HfTiSn (I4mm, no. 107) | r2SCAN | density of states within about 0.2 eV of the Fermi energy 0.775 states/eV per atom | average Fermi velocity 2.310 10⁵ m/s | free-carrier plasma energy averaged over all directions 2.463 eV | basal-plane Drude plasma energy ħω_p 2.058 eV | Drude plasma energy ħω_p along the c axis 3.120 eV | (ρλ)_avg over directions 26.58 10⁻¹⁶ Ω m²
ZrTaS4 (Cm, no. 8) | HISS | density of states within about 0.2 eV of the Fermi energy 0.555 states/eV per atom
HfSeTe (P3m1, no. 156), at 3 GPa | r2SCAN+rVV10 | density of states within about 0.2 eV of the Fermi energy 0.143 states/eV per atom
ZrTiNi2Ge4 (P4mm, no. 99) | SCAN+rVV10 | density of states within about 0.2 eV of the Fermi energy 0.667 states/eV per atom
SbGa3P2As2 (P3m1), at 4 GPa | LDA | density of states within about 0.2 eV of the Fermi energy 0.268 states/eV per atom
Mg2IrPtCu4 (I4/mmm, no. 139) | MS-B86bl | density of states within about 0.2 eV of the Fermi energy 0.348 states/eV per atom
YTaSb (P4/nmm, no. 129) | r2SCAN+SOC | density of states within about 0.2 eV of the Fermi energy 0.497 states/eV per atom
MnCo2In (Fm-3m) | LDA | density of states within about 0.2 eV of the Fermi energy 0.689 states/eV per atom | average Fermi velocity 1.949 10⁵ m/s | degree of spin polarisation around EF 62.03 % | maximum atom-resolved spin moment 2.701 μB
CaLaPdZn2 (Imm2, no. 44) | PBEsol | density of states within about 0.2 eV of the Fermi energy 0.667 states/eV per atom | Voigt–Reuss–Hill shear modulus 24.83 GPa | aggregate Young's modulus Y (VRH) 65.70 GPa | VRH Poisson's ratio 0.323 | longitudinal sound speed in the polycrystalline material 3.862 km s⁻¹ | transverse sound velocity vt of the polycrystalline aggregate 1.974 km s⁻¹
Ir3Ru (Pm-3m) | LDA | density of states within about 0.2 eV of the Fermi energy 0.896 states/eV per atom
BaPdPt2O6 (Cmmm, no. 65), on the lattice of SrPdPt2O6 | r2SCAN+rVV10 | density of states within about 0.2 eV of the Fermi energy 0.148 states/eV per atom
TaWNiCu (Pmmm, no. 47) | HSE12 | density of states within about 0.2 eV of the Fermi energy 0.473 states/eV per atom | average Fermi velocity 5.436 10⁵ m/s | Voigt–Reuss–Hill shear modulus 73.71 GPa | aggregate Young's modulus Y (VRH) 199.8 GPa | VRH Poisson's ratio 0.355 | longitudinal sound speed in the polycrystalline material 4.744 km s⁻¹
Mn2Ge (P63/mmc) | PBEsol+SOC | density of states within about 0.2 eV of the Fermi energy 0.918 states/eV per atom | maximum atom-resolved spin moment 2.699 μB | highest atom-resolved orbital moment mL in absolute value 0.021 μB
LaAu2Zn2 (I4/mmm, no. 139), +1% uniaxial strain along [001] | PBEsol | density of states within about 0.2 eV of the Fermi energy 0.573 states/eV per atom | elastic strain energy 0.090 meV per atom | uniaxial stress (tension positive) 0.326 GPa
HgCu4 (I4/m), +1% uniaxial strain along [110] | optB88-vdW | density of states within about 0.2 eV of the Fermi energy 0.273 states/eV per atom
VPd7 (Fm-3m) | PBEsol | density of states within about 0.2 eV of the Fermi energy 1.466 states/eV per atom | degree of spin polarisation around EF 27.71 % | Voigt–Reuss–Hill shear modulus 72.88 GPa | aggregate Young's modulus Y (VRH) 194.9 GPa | stiffness matrix element C11 255.7 GPa | stiffness matrix element C12 171.6 GPa